Simulation summary

1. BaAlSiH (P3m1): DFT-HSE06 total magnetic moment per atom 0.0 μB per atom
2. PdNaI3 (P2/m): r²SCAN+rVV10 total magnetic moment per atom 0.0 μB per atom
3. lithium manganese(III) oxide (Pnma): r²SCAN+U+rVV10 total magnetic moment per atom 0.0 μB per atom
4. Pb2EuCaLi4 (P4/mmm): r²SCAN+rVV10 total magnetic moment per atom 0.0 μB per atom
5. YPdIn (P-62m): DFT-PBE total magnetic moment per atom 0.0 μB per atom
6. tungsten trioxide (R3c): r²SCAN+rVV10 total magnetic moment per atom 0.0 μB per atom
7. cesium tetrabromopalladate(II) (Cmce): DFT-r2SCAN total magnetic moment per atom 0.0 μB per atom
8. Hg4Cs3F13 (I4/mmm): DFT-r2SCAN (remark: the magnetic order is undecided) total magnetic moment per atom 0.1 μB per atom
9. Ta2Zn3O8 (C2/c): DFT-r2SCAN total magnetic moment per atom 0.0 μB per atom
10. Ni3Sc2As (P6_3/mmc): DFT-r2SCAN total magnetic moment per atom 0.0 μB per atom
11. CdNi2Mg5Sm2 (Amm2): DFT-r2SCAN (remark: 4f moments left out) total magnetic moment per atom 0.0 μB per atom
12. Lu2H2TeSe (P3m1): vdW-DF-cx total magnetic moment per atom 0.0 μB per atom
13. YbRbF3 (Pm-3m): DFT-r2SCAN total magnetic moment per atom 0.0 μB per atom
14. CoZnNa2O4 (Pc): DFT-r2SCAN total magnetic moment per atom 0.0 μB per atom
15. Ge2H2O3 (Fd-3m): r²SCAN+D4 total magnetic moment per atom 0.0 μB per atom
16. Sn2Co10Mn5Sb3 (C2/m): DFT-r2SCAN total magnetic moment per atom 1.4 μB per atom